Calculated properties

With PBEsol ΔSCF on r²SCAN+rVV10 geometries, we obtain for an N atom (in C2H6NSb; bonded to 2 C and Sb) of the adsorbed product of the step O-H* + O-Sb(NMe2)2* → (O)2Sb(NMe2)* + HNMe2 (earlier: Sb(NMe2)3 binds at O-H and loses NMe2 as HNMe2) on amorphous SiO2 with 4.1 OH per nm² (coverage 0.69 per nm²) (remark: its lab check passed, but had no case like this; one small patch, and a learned potential made the glass; the surface is metastable, as it has a lower form; the product may have lower forms; less sure, as electrons probably drifted into a level that the hole pulls down) a N 1s core-level binding energy (CLBE, from the surface's pre-adsorption vacuum level, aligned to one measured peak) of 404.04 eV.

With r²SCAN on r²SCAN+rVV10 geometries, we obtain for a surface O atom (bonded to 4 La; 1.1 Å below the adsorbate-free surface's top heavy atom) beside reacted SiH2I2 (split into H2ISi (on La and O) and I (on La)) on La2O3(0001) (hexagonal phase, clean surface) (0.83 nm⁻² coverage) (remark: other products may be lower) an initial-state Bader charge of O (no core hole) of -1.35 e.

Calculations on a Zn atom (bonded to 4 O at 1.91 to 2.08 Å) (the lower in coupling of 2 such) in Ga-Zn-O in the amorphous phase (Ga:Zn at. ratio 1:1) (quenched sample no. 8, free of defects) with DFT-r2SCAN (remark: such values missed their lab check; a learned potential made the glass) yield a ⁶⁷Zn quadrupole coupling constant (C_Q) of -21.0 MHz and an electric field gradient asymmetry parameter of 0.78.

With r²SCAN on HSE06 geometries, we obtain for vanadium on the gallium site in cubic AsGa (charge 0, spin 1, about Td symmetry, nucleus: V with 4 As at 2.47 Å, part of the defect and with the most spin) (remark: transition-metal guests' couplings missed their lab check; the orbital term is left out, and may be large) an isotropic hyperfine constant a_iso of vanadium-51 of 16.7 MHz and a ⁵¹V anisotropic hyperfine coupling constant b (A∥ = A_iso + 2b) of 0.00 MHz.

Calculations on the band of the Si-N stretch of NH2 bonded to Ru and Si (mixed with the motion of the slab's own bonds; one mode per cell) at the reacting site after the step Ru(dmbd)(CO)3 → Ru(dmbd)(CO)2* + CO (dmbd = 2,3-dimethylbutadiene) on NH2/NH-terminated β-Si3N4(0001) (6.0 NH2 nm⁻², 6.0 NH nm⁻²) (computational cell 1.5 nm² in area) with r²SCAN+rVV10 (remark: such values missed their lab check in r2SCAN+rVV10; the product may have lower forms) yield a harmonic vibrational frequency of 761 1/cm.

Calculations on molecular O2 at an interstitial site in a-In-Ga-O (In:Ga atomic ratio 3:1) (void-adjacent sites (mean), Fermi energy at the CB minimum, w.r.t. O2 gas) with DFT-HSE06 (remark: a learned potential made the glass; not checked against measurements, and a related check on crystals missed; without dispersion) yield a charged-state formation energy (q = 0) of 1.51 eV, a charged-state formation energy (q = -1) of 0.94 eV and a charged-state formation energy (q = -2) of 0.80 eV.

With DFT-r2SCAN, we obtain for Mg on Al's site next to N on O's site in theta-Al2O3 in C2/m (in its lowest form at each charge) (remark: the pair may not be bound; not checked against measurements) a (0/-1) thermodynamic transition level above the valence band edge of 0.89 eV, a pressure coefficient of the (0/-1) charge transition level with respect to the valence band edge of -3 meV/GPa and a pressure derivative of the (0/-1) level depth below the conduction-band minimum of 48 meV/GPa.

Calculations on vanadium diffusion by exchange with a vacancy in B2Ti in P6/mmm (replacing titanium, with a titanium-site vacancy as its partner) with DFT-r2SCAN (remark: not checked against measurements; activation energies built on it missed their lab check) yield an Em in the (001) plane of 6.00 eV, an upper-bound activation energy for migration in three dimensions of 8.82 eV and a highest transition-state energy among the impurity hops, referenced to the ground-state impurity–vacancy complex of 6.00 eV.

Calculations on V migration by the vacancy mechanism in Mo3Al in Pm-3n (on Mo's site, paired with a vacancy of Mo, rich limits set by the pure elements or spontaneous vacancies, ignoring other compounds) with DFT-r2SCAN (remark: this method missed its lab check; an upper bound; diffusion in real samples may be far faster) yield an activation energy for diffusion including vacancy formation in the molybdenum-rich limit of 6.68 eV and an activation energy for diffusion including vacancy formation in the aluminum-rich limit of 6.33 eV.

Calculations on H solute atom at the [1-10]-axis Σ11 symmetric tilt CSL boundary on the (113) plane of fcc Ag (areal solute density 1/0.70 nm⁻²) with DFT-PBEsol (remark: only its sign in r2SCAN was checked against measurements) yield a Rice-Wang strengthening energy per solute atom (positive = strengthening, negative = embrittling), solute in its most stable site on either fracture surface of -0.38 eV.

Calculations on the etch step CH3Cl(g) → CH3 (on 3 W) + Cl (on 3 W) (CH3Cl breaking its C-Cl bond) on W-terminated WC(0001) surface, free of adsorbates (periodic surface cell, 0.88 nm² in area) with r²SCAN+rVV10 yield a r(Cl-C) at the TS, bond broken of 2.08 Å and a lower bound for the TS imaginary mode (magnitude) of 411 1/cm.

Calculations on scission of surface-bound Pt(CH3)2(CO)2 into surface-bound Pt(CH3)2(CO) and CO on Pt(111) with harmonic transition-state theory on r²SCAN+rVV10//rev-vdW-DF2 (remark: the same calculation in rev-vdW-DF2 missed its lab check on barriers) yield a log10(kf/s⁻¹) at 200 °C of 12.5, a log10(kf/s⁻¹) at 300 °C of 12.7, a log10(kf/s⁻¹) at 400 °C of 12.7, a log10(k_rev/s⁻¹) at 300 °C, per site at unit coverages of 8.8 and a log10 of the reaction probability per incident gas molecule at 300 °C of 0.0.